SevenNet-l3i5 (machine-learned potential) gives CsRb3Co2O4 in Amm2, #38 a compression modulus of 26 GPa.

GGA-PBEsol predicts that Sr2PtZn in R3m has a compression modulus of 27 GPa.